Computed values

Formula & Case & Functional & Remark & Intensity-weighted ⟨ν̃_harm⟩ [1/cm] \\
\hline
α-cristobalite SiO2(101) with 4.9 single silanols per nm² & band of the O-H stretch of weakly hydrogen-bonded OH bonded to Si (the higher in wavenumber of 2 such; 2 modes per cell) at the reacting site before the step O-SiMe3* + WF6 → O-WF5* + SiMe3F (earlier: SiMe3(NMe2) binds at O-H and loses NMe2 as HNMe2), 1.6 nm² cell & DFT-PBEsol & such values missed their lab check in r2SCAN+rVV10 & 3575 \\